r2SCAN+rVV10 run on uncovered (111) face of copper, surface Cu atom (bonded to 9 Cu, and to Ru of the adsorbate; level with the adsorbate-free surface's top heavy atom) beside the adsorbed product of the step RuO4 → RuO3* + O*, surface concentration Γ = 1.14 nm⁻² (remark: the product may have lower forms) finished: shortest Cu–Cu bond = 2.42 Å, longest Cu–Cu bond length = 2.65 Å, distance from surface Cu to the bonded Ru atom of the adsorbate = 2.50 Å